Calculated properties

Formula & Symmetry & System & Method & Result \\
\hline
GaSeBr7 & Pc & +2% strain along [100], no Poisson relaxation & PBEsol0 & calculated band gap 3.82 eV \\
magnesium gold aluminum telluride Mg2AuAlTe4 & I-42m & - & HSE06 & mean electron mass 0.14 m_e \\